Calculated properties

Within r2SCAN+rVV10, the (100) surface plane of orthorhombic (pentafluorophenyl)silver(I) (Cmcm, #63) (terminated by 2 F, with 2 C beneath) is found to have an outward displacement of the outermost F atoms relative to the slab centre of 0.02 angstrom.